Calculated properties

CaYAgS3 [C2/m, no. 12], P_S (next to 4 Ag and 2 Y), 1-in-18 replacement | r2SCAN | substitutional energy 1.72 eV
GaAl5N3P3 [P3m1, no. 156], Te_P (next to 4 Al), 1-in-12 replacement | LDA (remark: doubtful: it includes the strain energy of another functional's geometry) | substitutional energy 1.74 eV
D022 TaPd3 [I4/mmm], Mn substituting for Pd (site 1 of 2), 1 in 27 | BEEF-vdW (remark: doubtful: it includes the strain energy of another functional's geometry) | substitutional energy 0.74 eV
wurtzite BeO [P63mc], Sb substituting for Be, 1 in 24 | LDA (remark: doubtful: it includes the strain energy of another functional's geometry) | substitutional energy 11.17 eV